DFT results

Compound  System  Functional  Lowest optical phonon at the zone centre (negative if imaginary) [cm⁻¹]
PbF2 (lead(II) fluoride)  nanosheet  PBE  85.46
alpha-stannous oxide  under biaxial strain of +1% in the (001) plane  r2SCAN+rVV10  114.0